First-principles data

rhombohedral Pd2Se3 in R-3 (treated as non-magnetic) was studied in r²SCAN+rVV10, where its computed energy gap equals 0.00 eV. Within r²SCAN, the (010) surface of YNb2O6 in Pnma is found to have a surface energy γ of 1.26 J/m2.